Calculated properties

Compound & Case & Functional & Remark & Smallest-magnitude principal value of the ⁶⁹Ga hyperfine tensor [MHz] & ⁶⁹Ga A-tensor eigenvalue of intermediate magnitude [MHz] & Largest-magnitude principal value of the ⁶⁹Ga hyperfine tensor [MHz] \\
\hline
wurtzite GaN & In(Ga)–Ca(Ga) pair, charge 0, spin 1/2, about C1 symmetry, nucleus: Ga with 4 N at 1.92 to 1.98 Å, 1.98 Å from the atom with the most spin & hybrid DFT (HSE06) & the isotropic part lacks core polarization & -77.5 & -81.3 & -85.6 \\